Calculated properties

Stillinger-Weber (force field) run on Hg3Zn2S5 in Imm2, orthorhombic finished: G_H = 22.02 GPa, aggregate Young's modulus Y (VRH) = 60.05 GPa, Poisson's ratio (Voigt–Reuss–Hill average) = 0.363, v_L (polycrystal) = 3.978 km/s, transverse wave speed c_T in a polycrystalline solid = 1.842 km/s, θ_D from elastic constants = 217.7 K
GGA-PBEsol run on MgHg2Zn2Se5 in I-4m2, tetragonal finished: volume per atom = 25.6 Å^3/atom
HSEsol+SOC run on SrPt3Si2 in P6/mmm, hexagonal, cell parameters taken from SrPt3Ga2 finished: min. optical phonon freq. at Γ (imag. as negative) = -82.64 cm-1
GGA-PBEsol run on RbAg2RhF6 in R-3, rhombohedral, -0.8% (11-20) biaxial strain finished: volume per atom = 16.3 Å^3/atom